F13 K1 Sb4 (I-4, No. 82) by r²SCAN + spin-orbit coupling → r2SCAN gap with the coupling 5.24 eV
C11H13N3O9Zn (P-1, No. 2) by r²SCAN+rVV10 → hole mass (at 13° from the normal to the ac plane) 39 m_e
Ag1 Al8 Ca3 (R3m, No. 160) by DFT (r2SCAN) → resistivity times mean free path along worst axis 16.3 ×10⁻¹⁶ Ω m²
HoGaO3 (Pnma) by DFT (r2SCAN) → shear modulus 96.4 GPa, Young's modulus 250 GPa, Poisson ratio 0.30, density 8.66 g/cm³, hydrostatic bulk modulus 206 GPa, universal anisotropy index 0.17
Cs2Hg2SnBr4 (I4/mmm) by r²SCAN+rVV10 → permittivity at 633 nm (ε1) 4.3, permittivity at 633 nm (ε2) 0.15
Ca3 N6 U1 Zr2 (C2/m, No. 12) by DFT (r2SCAN) → mean Bader charge (Ca) 1.41 e, mean Bader charge (U) 2.26 e, mean Bader charge (Zr) 2.22 e, mean Bader charge (N) -1.82 e
Ba3 Sc1 Se8 Y3 (R-3m, No. 166) by r²SCAN+rVV10 → volume 30 Å³ per atom
Ag1 Ge1 Y1 (P-62m, No. 189) by DFT (r2SCAN) → field gradient Vzz (Y) 3.15 ×10²¹ V/m², field gradient's asymmetry (Y) 0.49, field gradient Vzz (Ag) -1.44 ×10²¹ V/m², field gradient's asymmetry (Ag) 0.18
La1 S8 Ti4 (R-3m, No. 166) by DFT (r2SCAN) → resistivity times mean free path along worst axis 235 ×10⁻¹⁶ Ω m², spin polarisation of current 0.0 %
Al2 S3 Se1 Zn1 (P1, No. 1) by DFT (r2SCAN) → electrons per atom (filled shells, Zn 3d) 10, band centre from the valence band top (filled shells, Zn 3d) -6.04 eV, electrons per atom (filled shells, Al 3p) 1.6, electrons per atom (filled shells, Se 4p) 4.7, band centre from the valence band top (filled shells, Se 4p) -1.87 eV, electrons per atom (filled shells, S 3p) 4.9
Ga4 Mn5 V1 (P4/mmm, No. 123) by DFT (r2SCAN) → net magnetic moment 0.8 μB per atom
triple perovskite Sr3NiTa2O9 by r²SCAN+U → shear modulus 89.5 GPa, Young's modulus 227 GPa, Poisson ratio 0.27, density 7.17 g/cm³, hydrostatic bulk modulus 164 GPa, universal anisotropy index 0.00